Within r²SCAN+rVV10, a gain peak (mostly the O-H stretch of hydrogen-bonded OH bonded to two Al and Mo; the lower in wavenumber of 2 such) in the infrared difference spectrum (after less before, reacting groups only, field normal to the surface, 20 cm-1 line width) of the step O-H* + MoOCl4 → O-MoOCl3* + HCl on hydroxyl-covered (0001) face of alpha-Al2O3 with 15.3 bridged OH groups/nm² (1.4 nm² supercell) (remark: not checked against measurements; the product may have lower forms) is found to have an IR intensity gain per cell, expressed as a single line of equal peak height of 2.8 km/mol. Within r²SCAN+rVV10, one indium atom on an unsupported, defect-free monolayer of GaSe (activated state for permeation through the membrane) is found to have a perpendicular distance from the mid-plane of the sheet of 0.00 Å, a Bader partial charge of indium of 0.41 e, an atomic moment of indium by Hirshfeld analysis of 0.25 μ_B, a total spin magnetic moment of 1 μ_B, a shortest In–Se interatomic distance of 2.70 Å and a shortest In–Ga interatomic distance of 2.71 Å. Within r²SCAN molecular dynamics, one impact of a neutral 15 eV Ar atom on bare Ru(0001) (incident along the normal, aimed at a point 0.1 Å from the highest Ru atom, on a line that passes 0.10 Å from Ru at the top and 1.48 Å from Ru 2.0 Å below the top, slab at 0 K, depths below the host's highest atom, negative above it) (remark: one trajectory, not a mean) is found to have a distance from the projectile to the nearest atom at 1.3 fs of 4.14 Å, a distance from the projectile to the nearest atom at 8.9 fs of 3.49 Å, a distance from the projectile to the nearest atom at 16.6 fs of 2.84 Å, a distance from the projectile to the nearest atom at 24.3 fs of 2.19 Å, a distance from the projectile to the nearest atom at 34.9 fs of 1.61 Å and a distance from the projectile to the nearest atom at 54.8 fs of 2.90 Å. Within HISS, near-interfacial V_O in an amorphous Al2O3/InGaZn4O7 bilayer, both layers amorphous (2.6 Å into the amorphous InGaZn4O7 from interface 2, total charge +2, reaction: H in the O vacancy + H on a nearby anion → the vacancy + H2) (remark: one path at one site in one model; not checked against measurements) is found to have an Ea,rev of 0.48 eV. Within r²SCAN, an O atom (bonded to 3 In and 1 Zn; 2.91 Å from the defect) at an O vacancy (charge 0; the missing O was bonded to 4 In; nearest metals In at 1.9 Å, In at 2.0 Å, In at 2.6 Å, In at 2.6 Å and In at 3.6 Å) in amorphous In-Ga-Zn oxide (In:Ga:Zn = 3:1:1) (remark: such values missed their lab check; a learned potential made the glass) is found to have a ¹⁷O quadrupolar coupling constant C_Q of 1.31 MHz and an asymmetry ηQ of the quadrupole coupling tensor of 0.81. CCHCHCHCC adsorbed on Mo(111) was studied in r²SCAN+rVV10//rev-vdW-DF2 (remark: the same calculation in rev-vdW-DF2 missed its lab check), where its formation energy w.r.t. CH4(g) + H2(g) equals 5.40 eV. Within ωB97M-V/SMD//B3LYP-D4 with no outer waters, the aqueous conversion of [Ca(H3SiO4)(H2O)6]⁺ (pentagonal bipyramidal, singlet, ligand bound by 1 O, protonated at O ×3) to [Ca(H3SiO4)(H2O)5]⁺ (octahedral, singlet, ligand bound by 1 O, protonated at O ×3) (balanced by liquid water; ligand, in any protonation state: silicate) (remark: not checked against measurements) is found to have a standard-state Gibbs free energy change (25 °C) of -0.7 kJ/mol. The 12 In atoms in a-In-Ga-O (cation ratio In:Ga = 1:5) (defect-free, melt-quenched sample 2) was studied in r²SCAN (remark: not checked against measurements; a learned potential made the glass), where its mean initial-state ΔEB(In 1s) for the 3 sites with In–O coordination number 5 (zero at the mean of all In sites) equals 0.04 eV and its mean initial-state ΔEB(In 1s) for the 9 sites with In–O coordination number 6 (zero at the mean of all In sites) equals -0.01 eV. Within B2GP-PLYP-D3(BJ)//ωB97X-D3(BJ), gaseous V(NMe2)4⁻ (triplet, anion of: tetrakis(dimethylamido)vanadium) (remark: the singlet is spin-contaminated, so the true gap is probably about twice this) is found to have an electronic energy of the singlet state with respect to the triplet state of 0.45 eV. Within r²SCAN, O-site-doped ZnO (P63mc, [F]/([F]+[O]) = 2.78%, N_F = 1.2×10²¹ cm⁻³) (periodic neutral impurities, r2SCAN lattice of the undoped host, spin-orbit coupling neglected) (remark: not checked against measurements) is found to have a ratio of doped to pristine band group velocity at the Fermi level, with supercell folding corrected for of 0.99, a Bloch character of the unfolded band at the Fermi energy of 98 %, a F-projected weight of the band at EF of 0.9 % and a host band weight on the substitution site before doping (at the Fermi surface) of 1.6 %. the transition state of the gas-phase silylation MoOCl4 + SiH2Cl2 → MoO(SiHCl2)Cl3 + HCl (singlet path) was studied in ωB97X-V, where its imag. freq. (abs. value) equals 949 1/cm, its Mo–H bond length (additional bond between the reactants) equals 1.95 Å, its bond order (Mayer) of the additional Mo···H bonding interaction between the reactants equals 0.24 and its sum of Hirshfeld atomic charges Σq over the fragment from reactant 1 equals -0.06 e. Within r²SCAN+rVV10, polar orthorhombic (space group No. 29) HfO2 with Sn on 3.12% of cation sites and uncompensated V_O on 3.12% of the O sublattice (fully relaxed, single Hf31SnO62 SQS) (remark: not checked against measurements) is found to have an a of 5.238 Å, a b-axis lattice constant of 5.009 Å and a unit-cell parameter c of 5.050 Å. an isolated Be⁰–V⁰ atom pair (lowest-energy state found, with respect to the isolated atoms) was studied in scalar-relativistic ωB97M-V (remark: not checked against measurements), where its interaction energy at a separation of 0.3 Å equals 887.2 eV, its interaction energy at a separation of 0.35 Å equals 608.3 eV, its interaction energy at a separation of 0.4 Å equals 433.1 eV, its interaction energy at a separation of 0.45 Å equals 319.1 eV, its interaction energy at a separation of 0.5 Å equals 241.7 eV and its interaction energy at a separation of 0.6 Å equals 144.6 eV. Within transition-state theory on HSE06-D3(BJ)//r²SCAN+rVV10, the reaction [C2H5O]* + Hf(NMe2)4 → NMe2* + [C2H5O]Hf(NMe2)3 (Hf(NMe2)4 = tetrakis(dimethylamido)hafnium) at a full inhibitor layer of ethanol (bound by EtOH + OH* → C2H5O* + H2O; 5.9 per nm²) on amorphous HfO2 with 6.7 OH per nm² (1.19 nm² cell, gas at 10 Pa) (remark: not checked against measurements; from a constrained structure, not a true saddle; one patch of a glass that a learned potential made; with estimated vibrations) is found to have an activation energy of the reaction from the adsorbed state, from the local Arrhenius slope at 250 °C of 2.77 eV, a log10 k_fwd (k_fwd in s⁻¹, adsorbed reactant) at 250 °C of -19.2, a lg(k_rev/s⁻¹), T = 250 °C of -7.2 and a log10 of the reactive sticking coefficient at 250 °C of -30.5. Within ωB97M-V/C-PCM//B3LYP-D4 with no outer waters and a literature proton hydration energy, [WO2(H3SiO4)(OH)(H2O)2](aq) ⇌ [WO3(H3SiO4)]⁻(aq) + 2 H2O + H⁺(aq) (ligand, in any protonation state: silicate) (remark: the same calculation in ωB97M-V/SMD missed its lab check) is found to have a pK_a at 25 °C of 2.6. Within harmonic transition-state theory on r²SCAN+rVV10//rev-vdW-DF2, TaNF3_ad → TaF3_ad + N_ad on TaN(10-11) (ε phase, N termination) (remark: the same calculation in rev-vdW-DF2 missed its lab check on barriers) is found to have a log10 kf(200 °C) in s⁻¹ of -32.1, a log10 kf(300 °C) in s⁻¹ of -24.2, a log10 kf(400 °C) in s⁻¹ of -18.7 and a common logarithm of the rate constant of the back reaction in s⁻¹ per site, at 300 °C and unit coverages of -16.1. Within HSE06 + Boltzmann transport with a constant relaxation time, YAg2In (Fm-3m) (r2SCAN structure) (remark: the same calculation in r2SCAN missed its lab check on Hall coefficients for a constant mean free path; the mean Hall coefficient's sign depends on the scattering that is assumed) is found to have an ordinary Hall coefficient R0 in the weak-field limit at 295 K (negative for electron-like carriers) of -0.767 ×10⁻¹⁰ m³/C. Within B3LYP-D4/C-PCM, the seventh transition state in the aqueous cleavage of the Si-N bond of Si(NH2)3-NHSi(CH3)3 (a cluster model of SiCN) by H3PO4 (3 further explicit waters, etchant at 1 mol/L, associative path; at this point: H transfer) is found to have a Si–N(leaving group) distance of 1.868 Å and an unsigned wavenumber of the imaginary mode of 703 1/cm. wurtzite AlN:Mg (18.8% of cation sites) with compensating N vacancies (6.25% of N sites) (fully relaxed, single Al39Mg9N45 SQS) was studied in GGA-PBEsol (remark: the same calculation in r2SCAN+rVV10 missed its lab check), where its in-plane optical dielectric constant (perpendicular to c) equals 4.95 and its electronic contribution-only relative permittivity ε∞,33, 3 ∥ c equals 5.37. Within RPBE + harmonic transition-state theory on rescaled r²SCAN geometries and vibrations, H migration by the interstitial mechanism in Ni2Al3 (P-3m1) (no tunneling, in the slowest direction, nearly isotropic) (remark: not checked against measurements) is found to have a base-10 logarithm of the diffusivity D (m²/s) at 100 °C of -13.7, a base-10 logarithm of the diffusivity D (m²/s) at 400 °C of -10.2, a base-10 logarithm of the diffusivity D (m²/s) at 800 °C of -8.7, an Arrhenius activation energy Ea of diffusion at 400 °C of 0.57 eV and a log10 D0 (D0 in m²/s, T = 400 °C) of -5.9. The etch step (*Si)2(*SiH)SiH + H(g) → (*Si)2SiH2 + *SiH• (H• breaking the Si-Si dimer bond; biaxially strained by -2%) on Si(100)-(2×1), with one H on each dimer atom (1.14 nm² cell) was studied in rev-vdW-DF2//r²SCAN+rVV10 (remark: not checked against measurements), where its energy of the product state with respect to the non-interacting reactants equals -1.31 eV. Within r²SCAN, diffusion of the Si vacancy along the coincidence interface of B20 CoSi(001) with TiN(001) (4:9 coincidence cell, rotation angle 0°, TiN strained by -2.4% and -2.4%) (remark: this method missed its lab check; an idealized interface; the host has moments that may be an artifact; not relaxed in its magnetic state; the interface was relaxed in a higher electronic state) is found to have a defect segregation energy with respect to bulk CoSi (negative = bound) of -1.17 eV. Within r²SCAN+rVV10, the reaction RuO4 → RuO4(H)* (in which the surface's Si-H bond parts, with what it took from the surface in brackets) on β-Si3N4(0001) with Si-H and NH surface densities of 6.0 and 6.0 nm⁻² (1.50 nm² surface unit cell) (remark: this method missed its lab check on barriers; the path was followed in a higher electronic state) is found to have a saddle-point energy relative to the isolated reactants of -0.07 eV. the gas-phase reaction SiBr4 + NH3 → SiBr3(NH2) + HBr was studied in PBE0-D3(BJ), where its reaction enthalpy at 298 K equals 16.4 kJ/mol and its ΔrS(298 K, 1 bar) equals 23 J/(mol K).